Calculated properties

beta-cristobalite SiO2 in I-42d, Pd substituting for Si, 1 in 16 by r2SCAN+rVV10 → substitution energy E$_{sub}$ 11.44 eV
rhombohedral indium(II) selenide, Pt-for-In substitution (PtIn) (site 2 of 2), on 1 of 14 sublattice sites by LDA (remark: doubtful: it includes the strain energy of another functional's geometry) → substitution energy E$_{sub}$ 2.47 eV